Within transition-state theory on r2SCAN+rVV10, the reaction Si-O + NH3 → Si-NH2 + H-O of one molecule with one Si-O bond in a-Hf2Si2O5N2 (one 1.59 Å Si–O bond chosen for a low transition state, attacked Si bonded to 3 O and 1 N, leaving O bonded to 1 Si and 1 Hf at 132° to the bond) (remark: not checked against measurements; a learned potential made the glass; other bonds change too; the search is unsure in glasses with a metal; the highest of 3 saddles; rough, as the saddle's unstable mode wasn't resolved; no tunnelling or back reaction) is found to have a log₁₀ k_eff (effective rate per bond in s⁻¹, equilibrium with 1 bar gas, 400 °C) of -1.7 and a log₁₀ k_eff (effective rate per bond in s⁻¹, equilibrium with 1 bar gas, 900 °C) of 2.1.